First-principles data

When the etch step (*Ge)GeBr3 → *GeBr + GeBr2(g) (GeBr2 leaving; once the site has reacted with 2 Br2) on Ge(100)-(2×1), with one Br on each dimer atom (1.28 nm² cell) is calculated with r2SCAN+rVV10 (remark: includes the strain of a crowded layer), the Ge-Br distance at the transition state (a bond that the reaction forms) is 2.62 Å, the Ge-Br distance at the transition state (a bond that the reaction breaks) is 2.83 Å and the Ge-Ge distance at the transition state (a bond that the reaction breaks) is 2.66 Å.